* Na₈CdPdSc₄O₁₂ (P1̄): HSE06 hybrid DFT computed min. direct gap 3.85 eV, computed band gap including spin-orbit coupling 3.68 eV
* Dy₂Ni₂Sn (P4/mbm): r2SCAN meta-GGA formation energy per atom -0.61 eV/atom